HSE06 on r2SCAN geometries run on a-InGaZnO4 model prepared by cooling at 3 K/ps, Ga atom (with a share of the trapped electrons; neighbours O at 1.84, 1.86 and 1.92 Å; nearest metal In at 2.63 Å; 1.71 Å from the defect) at an O vacancy holding one H (charge -1; as H on metal; the missing O was bonded to 2 In, 1 Ga and 1 Zn; nearest metals Zn at 1.7 Å, Ga at 1.7 Å, In at 2.0 Å, In at 2.3 Å and Zn at 3.2 Å) (remark: such values missed their lab check; a learned potential made the glass; it may ionize in a larger cell; metals trap two of the electrons, and in HSE06 such forms are almost never as stable as charge +1) finished: nuclear quadrupole coupling constant C_Q of ⁷¹Ga = 14.5 MHz, asymmetry parameter of the nuclear quadrupole interaction = 0.41